First-principles data

pristine (111) facet of Cu, ordered monolayer of the carboxylic acid C12H22O2 (R-COOH → RCOO* + ½ H2, R = undec-10-enyl) by rev-vdW-DF2 (remark: not checked against measurements; a small difference, which magnifies errors) => grafting energy per additional molecule between grafting densities of 3.64 and 4.55 nm⁻² (negative = favourable) -1.4 eV, grafting energy per additional molecule between grafting densities of 4.55 and 5.21 nm⁻² (negative = favourable) -1.4 eV